amorphous HfO₂ with 6.7 OH/nm², band of the O-H stretch of weakly hydrogen-bonded OH bonded to two Hf (the higher in wavenumber of 2 such; 2 modes per cell) at the reacting site after the step O-H* + HfCl4 → O-HfCl3* + HCl, slab model with a cell area of 1.2 nm² by r²SCAN+rVV10 (remark: such values missed their lab check in r2SCAN+rVV10; one small patch, and a learned potential made the glass; the product may have lower forms; rough for a hydrogen-bonded group) => anharmonic frequency (Morse estimate) 3543 cm-1
SiO₂(101) (α-cristobalite, 4.9 single silanols/nm²), band of the O-H stretch of weakly hydrogen-bonded OH bonded to Si (the 3rd highest in wavenumber of 3 such; one mode per cell) at the reacting site after the step Hf-O-H* + HfCl4 → Hf-O-HfCl3* + HCl (earlier: HfCl4 binds at O-H and loses Cl as HCl, then H2O replaces the grafted group's Cl with OH, releasing HCl (three times)), slab model with a cell area of 1.6 nm² by r²SCAN+rVV10 (remark: such values missed their lab check in r2SCAN+rVV10; the product may have lower forms; rough for a hydrogen-bonded group) => anharmonic frequency (Morse estimate) 3433 cm-1